First-principles data

- amorphous InGaZnO4 of low density (5.24 g/cm³), O atom (neighbours Zn at 1.90 Å (which has 4 O), In at 2.08 Å (4 O), Zn at 2.16 Å (4 O), In at 2.23 Å (5 O); 3.98 Å from the defect) at an O vacancy (charge +2; the missing O was bonded to 3 In and 1 Zn; nearest metals In at 2.4 Å, In at 2.6 Å, Zn at 2.8 Å, In at 3.2 Å and Zn at 3.3 Å): HSE06 on r2SCAN geometries (remark: such values missed their lab check; a learned potential made the glass; includes a lasting rearrangement of the glass) oxygen-17 quadrupolar coupling C_Q 3.62 MHz, EFG asymmetry parameter η 0.60